Simulation summary

Calculations on C solute occupying an interstitial site at a Σ75 (3 -4 0)/(2 -11 10) asymmetric boundary in bcc W, θ = 52.2° (site 70 of 135, sorted from most to least stable with an ML potential, 0.66 solute atoms nm⁻²) with r2SCAN (remark: not checked against measurements) yield a ΔE_seg (reference: solute at its most stable site in bulk W, negative = favourable) of -1.52 eV.